In-Ga-O in the amorphous phase (In:Ga at. ratio 2:1), O atom (bonded to 3 In and 1 Ga at 2.01 to 2.24 Å), defect-free, quenched sample 4; LAK on r²SCAN geometries (remark: such values missed their lab check; a learned potential made the glass); oxygen-17 quadrupolar coupling C_Q: -2.15 MHz
bare rutile TiO2(110), C atom (in C3H9Si; bonded to 3 H and Si; C-Si 1.86 Å; one of 2 alike) of reacted SiMe3Cl (split into C3H9Si (on O) and Cl (on Ti)), coverage 0.87 per nm²; r²SCAN ΔSCF on r²SCAN+rVV10 geometries (remark: its lab check passed, but had no case like this; other products may be lower); C 1s BE (vs. E$_{vac}$ of the adsorbate-free surface, one-point calibration to experiment): 289.12 eV
monoclinic ZrO$_{2}$, Ag dopant on a Zr site, charge -2, spin 1/2, about C1 symmetry, nucleus: O with 4 Zr at 2.12 to 2.28 Å, 4.49 Å from the atom with the most spin; PBEsol on HSE06 geometries; isotropic hyperfine parameter a for ¹⁷O: -4.14 MHz; electron–nuclear dipolar coupling constant T for ¹⁷O (A∥ = A$_{iso}$ + 2T): -2.62 MHz; electric quadrupole interaction constant eQV_zz/h of O-17: -0.74 MHz; net spin within the atom's Voronoi cell: 0.016 electrons
gas-phase ion-pair formation e⁻ + Nb(NtBu)(OH) → Nb(NtBu)⁺ + OH⁻ + e⁻; CCSD(T)//ωB97X-D3(BJ) (remark: not checked against measurements; a ground state's spin is unsure); thermochemical threshold at 0 K: 9.58 eV
wurtzite ZnO (space group P6$_{3}$mc, hexagonal), C dopant on an O site, net spin 3 μB at charge +1 and 2 μB at charge 0; DFT-r2SCAN (remark: one charge is never the lowest (negative U); such values missed their lab check); E$_{rel}$ (q = +1, from the q = 0 geometry): 0.55 eV; S (q = +1, from the q = 0 geometry): 21; effective phonon energy ħΩ in charge state +1, along the +1/0 configuration coordinate: 19 meV; E$_{rel}$ (q = 0, from the q = +1 geometry): 0.61 eV; S (q = 0, from the q = +1 geometry): 22; effective phonon energy ħΩ in charge state 0, along the +1/0 configuration coordinate: 22 meV
gaseous Te(NHMe)2, name: bis(methylamido)tellurium; binary-encounter-Bethe (BEB) theory on G0W0 levels//ωB97X-D3(BJ) (remark: not checked against measurements); 8 eV total electron ionisation (EI) cross-section: 0.00367 Å²; 10 eV total electron ionisation (EI) cross-section: 0.900 Å²; 12 eV total electron ionisation (EI) cross-section: 2.15 Å²; 15 eV total electron ionisation (EI) cross-section: 4.16 Å²; 20 eV total electron ionisation (EI) cross-section: 7.92 Å²; 30 eV total electron ionisation (EI) cross-section: 13.0 Å²
Zn$_{2}$SnO$_{4}$ (P$_{4122}$) with 3.12% of the O sites occupied by Cl (1.5×10²¹ cm⁻³), periodic array of neutral dopants, site beside 3 Zn and 1 Sn, at the undoped r2SCAN lattice, site symmetry 1, no spin-orbit coupling; LAK on r²SCAN geometries (remark: not checked against measurements); band velocity at E$_{F}$ normalised to the undoped value after correction for band folding by the dopant array: 0.98; fraction of spectral weight remaining in the unfolded band at the Fermi surface (FS): 96 %; relative Cl weight in the band's Fermi-surface states: 1.9 %; projection of the pristine host band onto the atom the dopant replaces, at the Fermi surface: 1.6 %
F/GaAs(110) with 4.4 F atoms nm⁻² adsorbed on the originally clean surface, removal of one surface atom as GaF3(g), 1.35 nm² cell; rev-vdW-DF2//r²SCAN+rVV10 (remark: not checked against measurements; a rebuilt layer, which a real surface needn't reach; an upper bound); removal energy at the easiest site found, with any ligands taken from the surface: 3.04 eV
rhombohedral perovskite LaAlO$_{3}$, Zn dopant on an Al site, charge -1, atom: Al with 6 O at 1.83 to 1.92 Å, 3.8 Å from the defect; r²SCAN ΔSCF (remark: such values missed their lab check, which had only other elements); Al 2p core-level shift (CLS) referenced to the ideal bulk crystal: -0.28 eV; initial-state Al 2p binding-energy shift with respect to the pristine crystal: -0.25 eV; final-state term of the Al 2p CLS (referenced to the defect-free bulk): -0.03 eV
In-Ga-O in the amorphous phase (In:Ga at. ratio 1:2), Ga atom (bonded to 4 O at 1.83 to 1.88 Å), defect-free, quenched sample 6; r²SCAN with semicore states (remark: such values missed their lab check; a learned potential made the glass); ⁷¹Ga NMR quadrupolar coupling parameter C_Q: 28.9 MHz
interstitial O near the interface of orthorhombic HfO2(100) on amorphous SiO2, 4.8 Å into the amorphous SiO2 from interface 1, bonded to 2 Si at charge 0, bonded to 2 Si at charge -2; DFT-r2SCAN (remark: one site in one model; shallow levels aren't counted; the defect moves or rebonds away from this site; its depth differs with its charge); stable charge state with the Fermi level at the VBM of orthorhombic HfO$_{2}$: 0.00 e; favoured charge state with the Fermi level at the conduction band edge of orthorhombic HfO$_{2}$: -2 e
HCOOH* → HCOO* + H* on Ru(0001) at a MeCp precoverage of 1.9 nm⁻², 1.59 nm² cell; optB88-vdW//rev-vdW-DF2 (remark: not checked against measurements); reaction energy with each species adsorbed separately: -1.37 eV